DFT results

- BaCu2GaGe in P4/nmm: r2SCAN colour CIELAB (L*) 79, colour CIELAB (a*) 1, colour CIELAB (b*) 22, colour CIELAB (C*) 22
- La6SiAs2S3 in C2/m: r²SCAN+rVV10 colour CIELAB (L*) 58, colour CIELAB (a*) -2, colour CIELAB (b*) -5, colour CIELAB (C*) 6
- PdZrMgSc in P4mm: r2SCAN colour CIELAB (L*) 81, colour CIELAB (a*) 3, colour CIELAB (b*) 0.00, colour CIELAB (C*) 3
- Nb5SrO8 in P4/m: r2SCAN colour CIELAB (L*) 69, colour CIELAB (a*) -2, colour CIELAB (b*) 0.00, colour CIELAB (C*) 2
- CuPdLa2 in Amm2: r2SCAN colour CIELAB (L*) 76, colour CIELAB (a*) -1, colour CIELAB (b*) 12, colour CIELAB (C*) 12
- Zn3AuBa2Ge4 in P-4m2: r2SCAN colour CIELAB (L*) 75, colour CIELAB (a*) 1, colour CIELAB (b*) -4, colour CIELAB (C*) 5
- RhMo2B2 in Immm: r2SCAN colour CIELAB (L*) 82, colour CIELAB (a*) -1, colour CIELAB (b*) 3, colour CIELAB (C*) 4
- In5MgLa2 in I4/mmm: r2SCAN colour CIELAB (L*) 88, colour CIELAB (a*) -2, colour CIELAB (b*) 6, colour CIELAB (C*) 6